Computed values

With r2SCAN, we obtain for orthorhombic ZnPt₂Y₆ (Immm) an ε′(633 nm) of -3.3 and an imaginary permittivity ε″ at 633 nm of 18. With r2SCAN, we obtain for tetragonal AlGaNi₂Fe₂Mn₂ (P4̄m2) an ε′(633 nm) of 0.76 and an imaginary permittivity ε″ at 633 nm of 20. Calculations on TiTaMoGa (P4mm) with r2SCAN yield an ε′(633 nm) of 11 and an imaginary permittivity ε″ at 633 nm of 30. With r2SCAN, we obtain for orthorhombic W₆V₅Ti (Immm) an ε′(633 nm) of 1.2 and an imaginary permittivity ε″ at 633 nm of 24. With r2SCAN, we obtain for orthorhombic Pt₃La₂As (Fmmm) an ε′(633 nm) of 1.4 and an imaginary permittivity ε″ at 633 nm of 20. Calculations on monoclinic La₄GeBiS₂ (P2/m) with r2SCAN+rVV10 yield an ε′(633 nm) of 6.2 and an imaginary permittivity ε″ at 633 nm of 6.7. With r2SCAN, we obtain for monoclinic AlY₄Se₂S (P2/m) an ε′(633 nm) of -0.15 and an imaginary permittivity ε″ at 633 nm of 9.4. Calculations on La3Sb2S (Immm) with r2SCAN+rVV10 yield an ε′(633 nm) of 8.5 and an imaginary permittivity ε″ at 633 nm of 6.9. With r2SCAN, we obtain for hexagonal Ti₆Si₂P (P6̄2m) an ε′(633 nm) of -6.0 and an imaginary permittivity ε″ at 633 nm of 18. With r2SCAN, we obtain for Ir5Zn (P4/mmm) an ε′(633 nm) of -12 and an imaginary permittivity ε″ at 633 nm of 33. With r2SCAN, we obtain for ZrNiSi (Pnma) an ε′(633 nm) of 4.0 and an imaginary permittivity ε″ at 633 nm of 22. With r2SCAN+rVV10, we obtain for hexagonal HfI₃ (P6₃/mcm) an ε′(633 nm) of 4.6 and an imaginary permittivity ε″ at 633 nm of 0.16. Calculations on orthorhombic CuRhMo (Imm2) with r2SCAN yield an ε′(633 nm) of 6.4 and an imaginary permittivity ε″ at 633 nm of 30. With r2SCAN, we obtain for tetragonal Pt₂CoV (P4/mmm) an ε′(633 nm) of -1.8 and an imaginary permittivity ε″ at 633 nm of 49. With r2SCAN, we obtain for La2MgPd4Ge3 (P-4m2) an ε′(633 nm) of -0.89 and an imaginary permittivity ε″ at 633 nm of 12. With r2SCAN, we obtain for hexagonal InTa₄C₂As (P6̄m2) an ε′(633 nm) of 5.8 and an imaginary permittivity ε″ at 633 nm of 18. With r2SCAN+rVV10, we obtain for cubic IrK₂Br₆ an ε′(633 nm) of 4.2 and an imaginary permittivity ε″ at 633 nm of 0.22. Calculations on orthorhombic Al₂PtZr (Pnma) with r2SCAN yield an ε′(633 nm) of 7.7 and an imaginary permittivity ε″ at 633 nm of 27. With r2SCAN+rVV10, we obtain for Ac2Rh2I (P-6m2) an ε′(633 nm) of 1.4 and an imaginary permittivity ε″ at 633 nm of 19. Calculations on orthorhombic ZnScY (Pnma) with r2SCAN yield an ε′(633 nm) of -0.96 and an imaginary permittivity ε″ at 633 nm of 17. Calculations on tetragonal SnHf₂Sb₃ (P4̄m2) with r2SCAN yield an ε′(633 nm) of 14 and an imaginary permittivity ε″ at 633 nm of 20. With r2SCAN, we obtain for tetragonal BiPt₇Sb₂ (I4/mmm) an ε′(633 nm) of -4.0 and an imaginary permittivity ε″ at 633 nm of 24. Calculations on orthorhombic Zn₉Ni₂Zr₃ (Immm) with r2SCAN yield an ε′(633 nm) of -1.9 and an imaginary permittivity ε″ at 633 nm of 16. With r2SCAN, we obtain for tetragonal RuMn₂Nb₃ (P4/mmm) an ε′(633 nm) of 18 and an imaginary permittivity ε″ at 633 nm of 41.